Computed values

1. zinc-blende CdTe (space group F-43m), neutral Cd-on-Te antisite, 32-atom cell, Cd-rich: DFT-LDA defect formation energy 2.6 eV
2. sulvanite TaCu3S4, neutral S on the Cu site (S_Cu), 32-atom supercell, elemental reference states: DFT (r2SCAN) (remark: doubtful: it includes the strain energy of another functional's geometry) defect formation energy 1.6 eV
3. AlTi2N (space group P6_3/mmc), neutral Al on the Ti site (Al_Ti), 32-atom supercell, elemental reference states: SevenNet-l3i5 (machine-learned potential) defect formation energy 1.6 eV
4. SnSi5Ge6 (space group Pm), neutral Si-site vacancy (V_Si) (site 5 of 5), 24-atom supercell, elemental reference states: DFT (PBEsol) (remark: doubtful: it includes the strain energy of another functional's geometry) defect formation energy 2.3 eV
5. Ga5AlSb6 (space group P2), neutral Ga vacancy (site 3 of 3), 24-atom cell, from the pure elements: DFT (PBEsol) (remark: doubtful: it includes the strain energy of another functional's geometry) defect formation energy 2.1 eV
6. Cd2I3Cl (space group R-3m), neutral Cl on the I site (Cl_I), 24-atom supercell, elemental reference states: r2SCAN+D3(BJ) defect formation energy -0.6 eV
7. Al2ScN3 (space group P6_3mc), neutral N-site vacancy (V_N) (next to 1 Al and 3 Sc), 48-atom supercell, elemental reference states: DFT (PBEsol) defect formation energy 4.2 eV
8. SnGaNi6 (space group P-6m2), neutral Ni-site vacancy (V_Ni) (site 1 of 2), 24-atom supercell, elemental reference states: DFT-LDA (remark: doubtful: it includes the strain energy of another functional's geometry) defect formation energy 1.4 eV
9. Cd3Mg3S3Te2Se (space group P31m), neutral Te on the S site (Te_S), 36-atom supercell, elemental reference states: DFT (r2SCAN) (remark: doubtful: it includes the strain energy of another functional's geometry) defect formation energy 0.6 eV
10. ScGe2SbTe5 (space group P3m1), neutral Sb-site vacancy (V_Sb), 36-atom supercell, elemental reference states: DFT (PBEsol) (remark: doubtful: it includes the strain energy of another functional's geometry) defect formation energy 1.2 eV
11. AlGa2InO6 (space group R3), neutral In on the Al site (In_Al), 40-atom supercell, elemental reference states: WC (remark: doubtful: it includes the strain energy of another functional's geometry) defect formation energy 4.2 eV
12. SnSi3O8 (space group Immm), neutral O-site vacancy (V_O) (site 2 of 3), 48-atom supercell, elemental reference states: r2SCAN+D3(BJ) defect formation energy 6.9 eV
13. HfSiO4 (space group Cmmm), neutral Si-site vacancy (V_Si), 24-atom supercell, elemental reference states: DFT (PBEsol) defect formation energy 12.4 eV
14. PbMg2 (space group P-3m1), neutral Mg on the Pb site (Mg_Pb), magnesium-rich, 27 atoms/cell: PET-MAD-S 1.6 (machine-learned potential) defect formation energy 0.0 eV
15. Ta2Si (space group I4/mcm), neutral Ta on the Si site (Ta_Si), tantalum-rich, 24 atoms/cell: PET-MAD-S 1.6 (machine-learned potential) defect formation energy 2.2 eV
16. zinc-blende ScN (space group F-43m), neutral N vacancy, 32-atom cell, N-rich: DFT (PBEsol) defect formation energy 4.2 eV